At the r²SCAN+rVV10 level, a surface Si atom (bonded to 2 Si and Ge, and to S of the adsorbate; 0.7 Å below the adsorbate-free surface's top heavy atom) beside intact adsorbed EtSH on clean, dimerized Si0.5Ge0.5(100) with p(2x2) dimer buckling (adsorption density 0.82 nm⁻²) (remark: one random arrangement of the alloy) shows a bond length Si-Si of 2.37 Å, a bond length Si-Ge of 2.51 Å and a bond length Si-S (to the adsorbate) of 2.31 Å.